Computed values

crystal	space group	functional	r2SCAN Sommerfeld coefficient [mJ/(mol K²)]
TaMo2S6	Cmcm	r²SCAN with the coupling to phonons	11.34
Ti2WB2C2	R-3m	r²SCAN with the coupling to phonons	5.73
PdPb2Bi2	P4/nmm	r²SCAN with the coupling to phonons	13.90
Li2Sc2MgTi2B12	R3m	r²SCAN with the coupling to phonons	13.21